Simulation summary

Crystal  Symmetry  Theory  Result
MnRh6Zn  P4/mmm  r2SCAN meta-GGA  unscreened plasma frequency 4.19 eV; root-mean-square Fermi velocity 2.97 ×10⁵ m/s; figure of merit ρ_0λ 9.37 ×10⁻¹⁶ Ω m²; minimum plasma energy ħω_p 4.17 eV; plasma frequency along the direction where it is highest 4.23 eV; ρλ product along the best axis 9.28 ×10⁻¹⁶ Ω m²
Sr₄Pd₅PtP₆  Immm  r2SCAN meta-GGA  bare conduction-electron plasma energy E_p 3.03 eV; minimum Drude plasma frequency over polarization directions 1.92 eV; energy of the lowest plasmon mode 14.56 eV; percentage of solar radiation absorbed by an opaque slab 55 %; luminous transmittance T_lum for a 10 nm thin film 42 %; width of the hyperbolic frequency range 0.00 eV
Sr6Pd2Cu  C2/m  r2SCAN+rVV10  V/N 38.9 Å3/atom
MgCoMn₃O₈  R3̄m  r2SCAN+U  magnetic moment 0.46 μ_B/atom
Y2CuIn3  P3m1  r2SCAN meta-GGA  V/N 23.8 Å3/atom
VPd₃Pt₂  Cmmm  r2SCAN with spin–orbit coupling  m_orb(V) for M ∥ c 0.059 μ_B; m_orb(Pt) for M ∥ c 0.049 μ_B; V orbital moment for magnetization along the b axis 0.015 μ_B; Pt orbital moment for magnetization along the b axis 0.054 μ_B
Ho₃NTe₃  P2₁/c  r2SCAN+rVV10  V/N 27.4 Å3/atom
Sr₄SnS₅  I4  r2SCAN+rVV10  elastic stiffness constant C16 -14.6 GPa
Sc2Hf5Zr4  C2/m  r2SCAN meta-GGA  ΔE_f 0.08 eV per atom
ordered Zr₀.₅Ti₀.₅Te₂  C2/m  r2SCAN+rVV10  Zr 4d orbital occupancy per atom 2.9; Ti 3d orbital occupancy per atom 2.8; E_F-referenced center of mass of the occupied Ti 3d partial DOS -2.39 eV; Te 5s orbital occupancy per atom 1.8; E_F-referenced center of mass of the occupied Te 5s partial DOS -11.15 eV; Te 5p orbital occupancy per atom 4.4
Sr3(SeO3)2I2  C2  r2SCAN meta-GGA  closest Se–O contact distance 1.67 Å; closest Sr–O contact distance 2.49 Å; closest Sr–I contact distance 3.35 Å
Ac3FeO6  Cmc21  r2SCAN+U  m_e* 2.80 m0
Pb₅Bi₂Te₂Se₆  P3̄m1  r2SCAN+rVV10  ΔE_f -0.56 eV per atom
Sc3Co7B2  R-3m  r2SCAN meta-GGA  largest sphere-integrated spin magnetic moment 1.79 μ_B
MnAl₂Br₂Cl₆  C2/m  HSE06 hybrid DFT  calculated direct band gap 5.35 eV
LaAgGa₂  Cmcm  r2SCAN meta-GGA  zz component of the Ga electric-field-gradient tensor in its principal axis system -2.03 ×10²¹ V/m²; (V_xx − V_yy)/V_zz at the Ga site 0.12; magnitude of C_Q(Ga) 8.38 MHz; highest Ga NQR frequency 4.20 MHz